DFT results

formula; theory; remark; rate per path of exchange with a surface atom (25 °C) [s⁻¹]; rate per path of exchange with a surface atom (100 °C) [s⁻¹]; rate per path of exchange with a surface atom (250 °C) [s⁻¹]; rate per path of exchange with a surface atom (400 °C) [s⁻¹]
single Na adatom on the Cu(110) surface; transition-state theory on PBEsol with r²SCAN+rVV10's prefactor; "the same calculation in r2SCAN+rVV10 missed its lab check on barriers; the prefactor is assumed, and may be tenfold off"; 0.079; 37; 41000; 2e+06